According to RPBE ΔSCF on r2SCAN+rVV10 geometries, a C atom (bonded to H, 2 C and Ru; C-C 1.42 to 1.43 Å, C-Ru 2.30 Å; one of 5 alike) of intact adsorbed RuCp2 on bare RuAl(110) (coverage 1.00 per nm²) (remark: not checked against measurements; partly dissociated, with a bond stretched by over 18%; at best metastable, as a reacted form is lower) has a C 1s CLS (reference: C bonded to H, 2 C and Ru in RuCp2 gas, adsorbate-free surface WF added) of -0.84 eV.
According to PBEsol ΔSCF on r2SCAN+rVV10 geometries, a C atom (bonded to 2 H, C and Si) of intact adsorbed (3-aminopropyl)triethoxysilane on clean Cu(111) (areal coverage of 0.67 per square nanometer) (remark: not checked against measurements) has a core-level C 1s binding-energy shift (relative to C bonded to 2 H, C and Si in gaseous APTES, after adding the adsorbate-free surface's work function) of -0.28 eV.
At the r2SCAN ΔSCF on r2SCAN+rVV10 geometries level, a C atom (in C7H9Ru; bonded to H, 2 C and Ru; one of 4 alike) of the adsorbed product of the step O-H* + Ru(EtCp)2 → O-Ru(EtCp)* + EtCpH on hydroxylated monoclinic HfO2(-111), with 2.3 terminal OH and 2.3 bridging OH per nm² (coverage 0.76 per nm²) (remark: not checked against measurements; the product may have lower forms) shows a core-level C 1s binding-energy shift (relative to C bonded to H, 2 C and Ru in gaseous Ru(EtCp)2, the lower in binding energy of 2 such) of 0.00 eV, an initial-state part of the C 1s shift (relative to C bonded to H, 2 C and Ru in gaseous Ru(EtCp)2, the lower in binding energy of 2 such) of 0.93 eV and a final-state (screening) part of the C 1s shift (relative to C bonded to H, 2 C and Ru in gaseous Ru(EtCp)2, the lower in binding energy of 2 such) of -0.93 eV.
At the HSE06 ΔSCF on r2SCAN+rVV10 geometries level, a C atom (in C8H25HfN4; bonded to 3 H and N; one of 8 alike) of reacted Hf(NMe2)4 (split into C6H18HfN3 (on O) and C2H7N (with H from the slab, with no bond to the surface)) on (10-10)-oriented AlN whose outermost Al atoms each carry one OH and whose outermost N atoms each carry one H (areal coverage of 1.08 per square nanometer) (remark: not checked against measurements; the surface is metastable, as it has a lower form; other products may be lower) shows a C 1s core-level shift (CLS) vs. C bonded to 3 H and N in gas-phase TDMAH, averaged over 8 such atoms of -1.03 eV.
At the r2SCAN ΔSCF on r2SCAN+rVV10 geometries level, a C atom (bonded to H and 3 F) of intact adsorbed CHF3 on clean m-ZrO$_{2}$(-111) (areal coverage of 0.75 per square nanometer) (remark: not checked against measurements; less sure, as electrons probably drifted into a level that the hole pulls down) shows a C 1s XPS peak shift on the binding-energy scale (zero at C bonded to H and 3 F in gas-phase CHF$_{3}$) of -1.21 eV and a screening-induced part of the C 1s core-level shift relative to the C bonded to H and 3 F in free CHF$_{3}$ molecules of -1.66 eV.
At the r2SCAN ΔSCF on r2SCAN+rVV10 geometries level, a C atom (bonded to H, 2 C and Pt) of intact adsorbed Pt(MeCp)Me3 on a-InGaZnO$_{4}$ functionalized with OH at 6.9 groups/nm² (areal coverage of 0.86 per square nanometer) (remark: not checked against measurements; one small patch, and a learned potential made the glass; the surface is metastable, as it has a lower form; partly dissociated, with a bond stretched by over 18%; a bond of the surface opens) shows a core-level C 1s binding-energy shift (relative to C bonded to H, 2 C and Pt in gaseous Pt(MeCp)Me3, 1.42, 1.43 and 2.33 Å from its heavy neighbours) of -1.38 eV, an initial-state part of the C 1s shift (relative to C bonded to H, 2 C and Pt in gaseous Pt(MeCp)Me3, 1.42, 1.43 and 2.33 Å from its heavy neighbours) of -0.53 eV and a final-state (screening) part of the C 1s shift (relative to C bonded to H, 2 C and Pt in gaseous Pt(MeCp)Me3, 1.42, 1.43 and 2.33 Å from its heavy neighbours) of -0.85 eV.
According to r2SCAN ΔSCF on r2SCAN+rVV10 geometries, a C atom (bonded to H, O and 2 C; one of 4 alike) of intact adsorbed Zr(OiPr)4 on silanol-terminated SiO$_{2}$ (α-cristobalite, (101) face) with 4.9 single ≡Si–OH sites per nm² (areal coverage of 0.61 per square nanometer) (remark: not checked against measurements; at best metastable, as a reacted form is lower) has a core-level C 1s binding-energy shift (relative to C bonded to H, O and 2 C in gaseous Zr(OiPr)4) of -0.36 eV, an initial-state part of the C 1s shift (relative to C bonded to H, O and 2 C in gaseous Zr(OiPr)4) of 0.30 eV and a final-state (screening) part of the C 1s shift (relative to C bonded to H, O and 2 C in gaseous Zr(OiPr)4) of -0.66 eV.
According to HSE06 ΔSCF on r2SCAN+rVV10 geometries, a C atom (in C2H6N; bonded to 3 H and N; one of 2 alike) of reacted ZrCp(NMe2)3 (split into C9H17FN2Zr (with F from the slab, on F) and C2H6N (on Si)) on F–Si(100)(2×1) with one Si–F bond per dimer atom (areal coverage of 0.85 per square nanometer) (remark: not checked against measurements; other products may be lower) has a carbon 1s binding energy minus that of carbon bonded to 3 hydrogen atoms and one nitrogen atom in gaseous ZrCp(NMe2)3 of 0.23 eV.
According to RPBE ΔSCF on r2SCAN+rVV10 geometries, a C atom (bonded to O and Co, and to 2 Ru of the surface) of intact adsorbed Co(CO)3(NO) on clean Ru(0001) (areal coverage of 0.99 per square nanometer) (remark: not checked against measurements; partly dissociated, with a bond stretched by over 18%) has a C 1s BE shift (adsorbate-free surface WF added, ref. C bound to O and Co in Co(CO)$_{3}$(NO) gas) of -3.28 eV.
According to r2SCAN ΔSCF, a P-site vacancy paired with substitutional C on the P site in zinc-blende indium(III) phosphide (charge +2, atom: C with 4 In at 2.17 to 2.27 Å, part of the defect) (remark: such values missed their lab check; one k-point can split like atoms by about 0.3 eV) has a C 1s core-level shift with respect to C_P in the -1 charge state of 0.82 eV, a C 1s initial-state CLS vs. C_P (q = -1) of 0.83 eV and a core-hole screening contribution to the C 1s binding-energy shift with respect to substitutional C_P with charge -1 of -0.01 eV.
According to CCSD(T) with a fixed core hole on r2SCAN+rVV10 geometries, a C atom (bonded to 2 H and 2 C; C-C 1.52 Å) of gaseous butanal (isolated, in vacuum) has a ΔE$_{B}$(C 1s) relative to C bound to 4 H in CH$_{4}$(g) of -0.03 eV.
At the r2SCAN ΔSCF level, substitutional O on the C site paired with substitutional Ga on the Si site in 4H-carborundum (4H polytype, charge +1, on the Si site with 4 C at 1.89 to 1.90 Å and the C site with 4 Si at 1.88 to 1.90 Å, atom: C with 3 Si at 1.85 to 1.88 Å and 1 Ga at 1.94 Å, 1.9 Å from the defect) (remark: such values missed their lab check) shows a ΔE$_{B}$(C 1s) relative to the same site in the perfect lattice of 0.05 eV, a C 1s XPS chemical shift vs. the mean of all carbon sites in the defect-free crystal of 0.08 eV, an initial-state C 1s binding-energy shift with respect to the corresponding site in the pristine crystal of 0.12 eV and a final-state relaxation contribution to the C 1s BE shift from the perfect-lattice value at the same site of -0.07 eV.
At the RPBE ΔSCF on r2SCAN+rVV10 geometries level, a C atom (bonded to H and 2 C, and to Mo of the surface; C-C 1.44 to 1.45 Å, C-surface Mo 2.61 Å) of intact adsorbed NiCp2 on clean Mo(110) (areal coverage of 0.89 per square nanometer) (remark: not checked against measurements; partly dissociated, with a bond stretched by over 18%; at best metastable, as a reacted form is lower) shows a work-function-corrected C 1s binding energy shift vs. C with 4 bonded H neighbours in CH$_{4}$ vapour (Φ of the adsorbate-free surface added) of -1.94 eV.
At the HSE06 ΔSCF on r2SCAN+rVV10 geometries level, a C atom (bonded to O and Co; one of 2 alike) of intact adsorbed CoCp(CO)2 on bare Ge(100) p(2×2) surface with tilted dimers (areal coverage of 0.78 per square nanometer) (remark: not checked against measurements; less sure, as electrons probably drifted into a level that the hole pulls down) shows a core-level C 1s binding-energy shift (relative to C bonded to O and Co in gaseous CoCp(CO)2) of -0.30 eV.
At the r2SCAN ΔSCF on r2SCAN+rVV10 geometries level, a C atom (in C4H13N2Si; bonded to 3 H and N; one of 4 alike) of the adsorbed product of the step O-H* + SiH(NMe2)3 → O-SiH(NMe2)2* + HNMe2 on hydroxylated α-Al2O3(0001), with 15.3 bridging OH per nm² (coverage 0.73 per nm²) (remark: not checked against measurements; the product may have lower forms) shows a C 1s core-level shift relative to C bonded to 3 H and N in gas-phase SiH(NMe2)3 of -0.89 eV and an initial-state component of the C 1s chemical shift with respect to C with one N and 3 H neighbours in tris(dimethylamino)silane vapour of -0.08 eV.
According to PBEsol ΔSCF on r2SCAN+rVV10 geometries, a C atom (in C2H6N; bonded to 3 H and N; one of 2 alike) of reacted Ta(NMe2)5 (split into C8H24N4Ta (on Rh) and C2H6N (on Rh)) on bare Rh(111) (coverage 1.01 per nm²) (remark: not checked against measurements; other products may be lower) has a C 1s XPS chemical shift vs. C bonded to 3 H and N in gas-phase Ta[N(CH3)2]5 (adsorbate-free surface work function added) of -0.19 eV.
According to r2SCAN ΔSCF on r2SCAN+rVV10 geometries, a C atom (bonded to N and 3 C; one of 2 alike) of intact adsorbed SiH2(NHtBu)2 on bare cubic TaN(100), distorted (coverage 0.65 per nm²) (remark: not checked against measurements; the thin slab distorts; the surface is metastable, as it has a lower form; the slab is probably too thin, so it may be 0.4 eV off; the hole is probably overscreened in this small cell) has a core-level C 1s binding-energy shift (relative to C bonded to N and 3 C in gaseous SiH2(NHtBu)2, after adding the adsorbate-free surface's work function) of -0.50 eV and a final-state (screening) part of the C 1s shift (relative to C bonded to N and 3 C in gaseous SiH2(NHtBu)2, after adding the adsorbate-free surface's work function) of -1.70 eV.
At the PBEsol ΔSCF on r2SCAN+rVV10 geometries level, a C atom (bonded to 3 H and Al; one of 2 alike) of intact adsorbed AlMe2(OiPr) on β-Si$_{3}$N$_{4}$(0001) slab terminated by 6.0 OH and 6.0 NH per square nanometer of surface (areal coverage of 0.67 per square nanometer) (remark: not checked against measurements; the surface is metastable, as it has a lower form) shows a C 1s binding energy shift relative to C bonded to 3 H and Al in gas-phase AlMe2(OiPr) of -1.16 eV.
According to r2SCAN ΔSCF on HSE06 geometries, a C atom (bonded to 3 Si at 1.77 to 1.78 Å; 2.1 Å from the defect's centre; 2.0 Å into the 4H-SiC from the interface) at a Si vacancy (charge -3; spin moment 1 μB; 3.8 Å into the 4H-SiC from the interface) in a stack of SiO2 on 4H-SiC(11-20) (remark: atoms' shifts narrowly missed their lab check; one small model of the interface; the mean of any spin-split line) has a C 1s binding energy shift with respect to the same atom without the defect of -3.14 eV.
According to PBEsol ΔSCF on r2SCAN+rVV10 geometries, a C atom (bonded to O and 2 C, and to Pd of the surface; C-O 1.34 Å, C-C 1.43 to 1.49 Å, C-surface Pd 2.23 Å) of intact adsorbed acetylacetone (enol) on clean Pd(111) (areal coverage of 0.95 per square nanometer) (remark: not checked against measurements) has a core-level C 1s binding-energy shift (relative to C bonded to O and 2 C in gaseous Hacac, 1.31, 1.38 and 1.49 Å from its heavy neighbours, after adding the adsorbate-free surface's work function) of -1.59 eV.
At the RPBE ΔSCF on r2SCAN+rVV10 geometries level, a C atom (in C5H5; bonded to H and 2 C; C-C 1.39 to 1.43 Å; one of 2 alike) of reacted NiCp2 (split into C5H5Ni (on N) and C5H5 (on Ti)) on clean TiN(100) (areal coverage of 0.86 per square nanometer) (remark: not checked against measurements; other products may be lower) shows a work-function-corrected C 1s binding energy shift vs. C with 4 bonded H neighbours in CH$_{4}$ vapour (Φ of the adsorbate-free surface added) of -4.38 eV.
At the PBEsol ΔSCF on r2SCAN+rVV10 geometries level, a C atom (in C8H13Pt; bonded to H and 2 C, and to Si of the surface) of reacted Pt(MeCp)Me3 (split into C8H13Pt (on Ge and Si) and CH3 (on Si)) on Si$_{0.5}$Ge$_{0.5}$(100)-p(2×2) (clean, asymmetric-dimer model) (areal coverage of 0.82 per square nanometer) (remark: not checked against measurements; one random arrangement of the alloy; other products may be lower) shows a core-level C 1s binding-energy shift (relative to C bonded to H, 2 C and Pt in gaseous Pt(MeCp)Me3, a mean over 2 such atoms) of -0.92 eV.
At the HSE06 ΔSCF on r2SCAN+rVV10 geometries level, a C atom (in C7H11NTi; bonded to H, 2 C and Ti; one of 5 alike) of the adsorbed product of the step O-H* + O-Ti(C5H5)(NMe2)2* → (O)2Ti(C5H5)(NMe2)* + HNMe2 (earlier: TiCp(NMe2)3 binds at O-H and loses NMe2 as HNMe2) on hydroxyl-covered anatase TiO$_{2}$(001) with a terminal OH density of 4.7 × 10¹⁴ cm⁻² (areal coverage of 0.78 per square nanometer) (remark: not checked against measurements; the real surface's full reconstruction is left out; the product may have lower forms) shows a core-level C 1s binding-energy shift (relative to C bonded to H, 2 C and Ti in gaseous TiCp(NMe2)3) of 0.05 eV.
According to RPBE ΔSCF on r2SCAN+rVV10 geometries, a C atom (bonded to 2 H, and to 2 Si and Ti of the surface) of intact adsorbed CH2 on bare C54-TiSi2(001) (coverage 0.64 per nm²) (remark: not checked against measurements; the thin slab distorts; the surface is metastable, as it has a lower form) has a work-function-corrected C 1s binding energy shift vs. C with 4 bonded H neighbours in CH$_{4}$ vapour (Φ of the adsorbate-free surface added) of -2.81 eV.